Calculated properties

formula	symmetry	system	method	result
ordered Ge<sub>0.5</sub>Si<sub>2.5</sub>N<sub>4</sub>	R-3m	(0001) biaxial strain, ε = +2.4%	GFN1-xTB (tight binding)	mean atomic volume 9.5 Å3/atom
SnPt<sub>2</sub>S<sub>2</sub>Te<sub>3</sub>Se	-	nanosheet, +2.4% uniaxial strain along the shortest lattice vector	DFT-r2SCAN	in-plane transverse strain -0.536 %
ScTiGa<sub>2</sub>O<sub>6</sub>	R3	-	DFT-PBEsol	density ρ 5.218 g/cm^3; average nearest-neighbor distance ⟨d<sub>NN</sub>⟩ 1.954 Å; a 5.132 Å; c-axis lattice parameter 13.74 Å; mean Ti-site bond distance (CN = 6) 2.040 Å
NbSe<sub>2</sub>	-	nanosheet	DFT-PBE	WF 5.53 eV